Computed values

Ga8Te3Se5 (P3m1), Sb substituting for Se (site 5 of 5), 6.67% Sb
functional: r2SCAN+D3(BJ)
calculated largest spacing between adjacent energy levels near the Fermi level: 0.496 eV
calculated ε(lowest unoccupied) − ε(highest occupied): 0.000 eV